First-principles data

- Ba3WN4 [Pbca, no. 61]: HSE06 theoretical direct band gap 2.93 eV, mass per unit volume 6.23 g/cm^3, energy above the convex hull of competing phases -193 meV per atom
- TiGe [Pnma, no. 62]: r2SCAN shear modulus G 78 GPa, tensile modulus 197 GPa
- Fe3Ir5 [Cmmm, no. 65], temperature: 1600: PET-OMat corrected by r²SCAN, by classical dynamics at 300 K linear CTE at room temperature (MD, DFT-corrected potential) 8.7 10⁻⁶/K
- CaPdO2 [C2/m, no. 12]: G0W0@r²SCAN minimum direct G0W0 band gap (r2SCAN starting point) 3.51 eV, energy of the minimum direct gap above Eg in r²SCAN-based G₀W₀ 0.76 eV